c-Si, pair made of boron on a lattice site and iron at an interstitial site, charge 0, spin 3/2, about C3v symmetry, nucleus: Si with 4 Si at 2.36 to 2.39 Å and 1 Fe at 2.81 Å, 2.81 Å from the atom with the most spin, mean of 3 alike | DD-PBE0 on HSE06 geometries | net spin within the atom's Voronoi cell -0.008 electrons